Simulation summary

We ran GAM on intermetallic Ti2Ni2Sn(100) surface in P42/mnm (10.1-Å-thick slab) (remark: doubtful: it includes the strain energy of another functional's geometry) and found that its surface energy is 2.2 J/m2.